Ge (germanium), H_i-In_Ge pair, at the measured lattice, charge 0, atom: Ge with 3 Ge at 2.42 to 2.44 Å and 1 In at 2.52 Å, 2.5 Å from the defect
functional: HSE06 ΔSCF on r²SCAN geometries
remark: such values missed their lab check; one k-point can split like atoms by about 0.3 eV
Ge 2p BE shift vs. pristine crystal: -0.33 eV

AlN (aluminum nitride), Mg_Al-Ge_Al pair, charge 0, atom: Ge with 4 N at 1.83 to 1.89 Å, part of the defect
functional: r²SCAN ΔSCF
remark: such values missed their lab check
Ge 2p core-level binding energy shift relative to substitutional Ge on the Al site in charge state +1: -0.59 eV
initial-state contribution to the Ge 2p core-level shift relative to substitutional Ge on the Al site in charge state +1: -0.60 eV
core-hole screening contribution to the Ge 2p binding-energy shift with respect to substitutional Ge_Al with charge +1: 0.01 eV

pseudomorphic Si0.5Ge0.5/Si(001), Ge atom (bonded to 2 Si at 2.40 Å and 2 Ge at 2.43 to 2.44 Å; 3.9 Å from the defect's centre; 4.9 Å into the Si0.5Ge0.5 from the interface) at a Si vacancy (charge 0; 2.1 Å into the Si0.5Ge0.5 from the interface) in a stack
functional: HSE06 ΔSCF
remark: atoms' shifts narrowly missed their lab check; one small model of the interface
Ge 2p XPS peak shift towards higher binding energy from the mean peak position inside defect-free Si0.5Ge0.5: -0.07 eV